r²SCAN+rVV10 run on single Ag adatom on Ru(0001), with a quarter layer of O in hcp hollows (2×2), unreacted with the surface (remark: this method missed its lab check; the slab's magnetism may be an artefact) finished: adatom binding energy E_b, free-atom reference (positive = bound) = 2.58 eV
RPBE run on Ta/c-TaN(100) (single adatom, clean distorted surface), unreacted with the surface (remark: the same calculation in r2SCAN+rVV10 missed its lab check; rests on an intact structure that is metastable against reacting with the surface; a soft, vacancy-free slab, unlike the real crystal) finished: adatom binding energy E_b, free-atom reference (positive = bound) = 4.32 eV
r²SCAN+rVV10 run on a single Ta adatom on TiN(111), with a full layer of O in the places of the next N, unreacted with the surface (remark: this method missed its lab check; an idealized termination) finished: adatom binding energy E_b, free-atom reference (positive = bound) = 5.83 eV
rev-vdW-DF2 run on a single Ti adatom on monolayer 1T-HfS2, unreacted with the surface (remark: the same calculation in r2SCAN+rVV10 missed its lab check) finished: adatom binding energy E_b, free-atom reference (positive = bound) = 4.69 eV
rev-vdW-DF2 run on single Cu adatom on clean GaN(10-10), unreacted with the surface (remark: the same calculation in r2SCAN+rVV10 missed its lab check) finished: adatom binding energy E_b, free-atom reference (positive = bound) = 2.19 eV
RPBE run on single Co adatom on clean RuO2(110), unreacted with the surface (remark: the same calculation in r2SCAN+rVV10 missed its lab check; the slab's magnetism may be an artefact) finished: adatom binding energy E_b, free-atom reference (positive = bound) = 2.96 eV
HSE06+D3(BJ)//r²SCAN+rVV10 run on single Mo adatom on one-layer WSe2, unreacted with the surface (remark: the same calculation in r2SCAN+rVV10 missed its lab check) finished: adatom binding energy E_b, free-atom reference (positive = bound) = 1.01 eV
rev-vdW-DF2 run on single Co adatom on 4H-SiC(0001), with one H on each top Si atom, including any reaction with the surface (remark: the same calculation in r2SCAN+rVV10 missed its lab check; it reacts with the surface, and a lower structure may well be missing) finished: adatom binding energy E_b, free-atom reference (positive = bound) = 2.66 eV
r²SCAN+rVV10 run on individual Rh atom on the (110) surface of Mo, unreacted with the surface (remark: this method missed its lab check) finished: adatom binding energy E_b, free-atom reference (positive = bound) = 5.99 eV
HSE06+D3(BJ)//r²SCAN+rVV10 run on single Mo adatom on a free monolayer of MoS2, with one top S in 16 missing, unreacted with the surface (remark: the same calculation in r2SCAN+rVV10 missed its lab check) finished: adatom binding energy E_b, free-atom reference (positive = bound) = 4.23 eV
RPBE run on single Pt adatom on clean TaC(100), unreacted with the surface (remark: the same calculation in r2SCAN+rVV10 missed its lab check) finished: adatom binding energy E_b, free-atom reference (positive = bound) = 4.15 eV
r²SCAN+rVV10 run on a single Mn adatom on W(110), unreacted with the surface (remark: this method missed its lab check) finished: adatom binding energy E_b, free-atom reference (positive = bound) = 3.51 eV
r²SCAN+rVV10 run on individual Au atom on the (0001) surface of Ti, unreacted with the surface (remark: this method missed its lab check; the slab's magnetism may be an artefact) finished: adatom binding energy E_b, free-atom reference (positive = bound) = 4.43 eV
RPBE run on single Ru adatom on clean TiC(100), unreacted with the surface (remark: the same calculation in r2SCAN+rVV10 missed its lab check) finished: adatom binding energy E_b, free-atom reference (positive = bound) = 3.76 eV
HSE06+D3(BJ)//r²SCAN+rVV10 run on isolated Rh atom on bare Ge(100) with tilted surface dimers in p(2×2) order, including any reaction with the surface (remark: the same calculation in r2SCAN+rVV10 missed its lab check; an atom lies within the surface; it reacts with the surface, and a lower structure may well be missing) finished: adatom binding energy E_b, free-atom reference (positive = bound) = 4.22 eV
PBEsol run on adsorbed Ru monomer on the clean (0001) surface of beta-Si3N4, unreacted with the surface (remark: the same calculation in r2SCAN+rVV10 missed its lab check; the surface is metastable, as it has a lower form) finished: adatom binding energy E_b, free-atom reference (positive = bound) = 6.13 eV
r²SCAN+rVV10 run on one Bi adatom on the clean monoclinic HfO2(-111) surface, unreacted with the surface (remark: this method missed its lab check) finished: adatom binding energy E_b, free-atom reference (positive = bound) = 0.96 eV
r²SCAN+rVV10 run on single Cu adatom on one-layer WS2, unreacted with the surface (remark: this method missed its lab check) finished: adatom binding energy E_b, free-atom reference (positive = bound) = 1.45 eV
rev-vdW-DF2 run on a single Ir adatom on bare Si0.5Ge0.5(100), with buckled dimers (p(2×2)), including any reaction with the surface (remark: the same calculation in r2SCAN+rVV10 missed its lab check; an atom lies within the surface; it reacts with the surface, and a lower structure may well be missing) finished: adatom binding energy E_b, free-atom reference (positive = bound) = 6.46 eV
PBEsol run on isolated Ag atom on bare Si(100) with tilted surface dimers in p(2×2) order, unreacted with the surface (remark: the same calculation in r2SCAN+rVV10 missed its lab check; may include a change of the surface itself) finished: adatom binding energy E_b, free-atom reference (positive = bound) = 2.61 eV
PBEsol run on individual Rh atom on the (111) surface of Cu, unreacted with the surface (remark: the same calculation in r2SCAN+rVV10 missed its lab check) finished: adatom binding energy E_b, free-atom reference (positive = bound) = 4.18 eV
r²SCAN+rVV10 run on single W adatom on bare WC(0001), ending in W, unreacted with the surface (remark: this method missed its lab check) finished: adatom binding energy E_b, free-atom reference (positive = bound) = 6.13 eV
PBEsol run on single Sn adatom on α-cristobalite SiO2(101) with 4.9 F per nm², unreacted with the surface (remark: the same calculation in r2SCAN+rVV10 missed its lab check; the program warned about an electronic state) finished: adatom binding energy E_b, free-atom reference (positive = bound) = 0.16 eV
HSE06+D3(BJ)//r²SCAN+rVV10 run on a single Ag adatom on monolayer h-BN, unreacted with the surface (remark: the same calculation in r2SCAN+rVV10 missed its lab check) finished: adatom binding energy E_b, free-atom reference (positive = bound) = 0.23 eV